DFT results

[TASK] near-interface V_S–H defect in an a-HfO2/ML WS2 stack, 1.5 Å into the monolayer WS2 from interface 1 (remark: one site in one model; the passivant doesn't stay bonded at the defect; its depth differs with its charge; the same calculation in HSE06 missed its lab check): ε(+1/0) − E_VBM (monolayer WS2) = 1.34 eV